Simulation summary

tetragonal LaRuIrP<sub>2</sub> (space group I-4m2, No. 119)
functional: PET-OMAD-S (machine-learned potential)
ΔE<sub>f</sub>: -1.0 eV per atom

La2Ir2Au (space group Immm)
functional: SCAN
remark: doubtful: it includes the strain energy of another functional's geometry
ΔE<sub>f</sub>: -0.8 eV per atom

rhombohedral Nb<sub>3</sub>Mo<sub>4</sub> (space group R-3m, No. 166)
functional: mBEEF
remark: doubtful: it includes the strain energy of another functional's geometry
ΔE<sub>f</sub>: -0.1 eV per atom

Fe5Ge (space group P-3m1)
functional: PET-OMat-S (machine-learned potential)
ΔE<sub>f</sub>: -0.1 eV per atom

monoclinic Pt<sub>2</sub>S<sub>2</sub>SeTe (space group Pm, No. 6)
functional: LAK
remark: doubtful: it includes the strain energy of another functional's geometry
ΔE<sub>f</sub>: -0.4 eV per atom

monoclinic ZrWSe<sub>2</sub>Te<sub>2</sub> (space group P2/m, No. 10)
functional: rev-vdW-DF2
ΔE<sub>f</sub>: -0.5 eV per atom

trigonal Pb<sub>2</sub>MgI<sub>6</sub> (space group P-31m, No. 162)
functional: PET-OMAD-S+D3(BJ) (machine-learned potential)
ΔE<sub>f</sub>: -1.1 eV per atom

monoclinic Ta<sub>2</sub>W<sub>2</sub>Nb (space group C2/m, No. 12)
functional: hybrid DFT (HSE06)
ΔE<sub>f</sub>: 0.0 eV per atom

TiTa2Al2 (space group P4/mbm)
functional: mBEEF
ΔE<sub>f</sub>: -0.2 eV per atom

orthorhombic IrPt<sub>2</sub>Cu (space group Pmmm, No. 47)
functional: DFT-PBEsol
ΔE<sub>f</sub>: 0.0 eV per atom

Cu2SnSTeSe (space group P21)
functional: hybrid DFT (HSE06)
ΔE<sub>f</sub>: -0.3 eV per atom

Bi2O2Te (space group I4/mmm)
functional: r2SCAN+D3(BJ)
ΔE<sub>f</sub>: -1.0 eV per atom

trigonal BaMgAu<sub>2</sub>Si<sub>2</sub> (space group P-3m1, No. 164)
functional: hybrid DFT (HSE06)
remark: doubtful: it includes the strain energy of another functional's geometry
ΔE<sub>f</sub>: -0.5 eV per atom

triclinic Mg<sub>2</sub>Au<sub>4</sub>Se<sub>3</sub>S<sub>5</sub> (space group P1, No. 1)
functional: WC
ΔE<sub>f</sub>: -0.4 eV per atom

trigonal Cd<sub>6</sub>S<sub>5</sub>Se (space group P-3m1, No. 164)
functional: DFT-PBEsol
ΔE<sub>f</sub>: -0.5 eV per atom

tetragonal ScTiZr<sub>6</sub>Cu<sub>4</sub> (space group I4mm, No. 107)
functional: PET-MAD-S 1.6 (machine-learned potential)
ΔE<sub>f</sub>: -0.1 eV per atom